DFT results

## ScIrCoGa in F4̄3m, #216
PBEsol results
bulk elastic modulus: 188 GPa

## chalcopyrite BeSiAs2 in I-42d
GAM results
bulk elastic modulus: 71 GPa

## Bi₆SbAs₃Se₄ in P1, #1
PET-MAD-S 1.6 (machine-learned potential) results
bulk elastic modulus: 33 GPa

## IrNiCuAl in F4̄3m, #216
PET-OMat-S (machine-learned potential) results
bulk elastic modulus: 195 GPa

## ordered IrRhZnAl₀.₂₅In₀.₇₅ in P4̄3m, #215
MACE-MPA-0 (machine-learned potential) results
bulk elastic modulus: 170 GPa

## La5AuSn2 in Pbam
PET-MAD-S 1.6 (machine-learned potential) results
bulk elastic modulus: 49 GPa

## Hf2TaNbCr2N6 in C2
PBEsol results
bulk elastic modulus: 280 GPa

## CaNiRuGe2 in I-4m2
PBEsol results
bulk elastic modulus: 111 GPa

## PtPd₈ in I4/mmm, #139
EAM (force field) results
bulk elastic modulus: 193 GPa

## ordered Mg₀.₅Cd₀.₂₅Hg₀.₂₅Se in Cm, #8
MACE-MPA-0 (machine-learned potential) results
bulk elastic modulus: 41 GPa

## CoPt2Cu in R3m
EAM (force field) results
bulk elastic modulus: 193 GPa

## Ta₈NiPt₃ in P422, #89
PBEsol results
bulk elastic modulus: 248 GPa